Simulation summary

Bi diffusion along the Σ11 (113)[1-10] symmetric tilt grain boundary in fcc Ir / DFT (PBEsol) (remark: the same calculation in r2SCAN missed its lab check) / relative energy of substitutional Bi, referenced to the most stable Bi state there: 0.08 eV / relative energy of the substitutional Bi–vacancy pair on Ir sites, referenced to the most stable Bi state there: 0.00 eV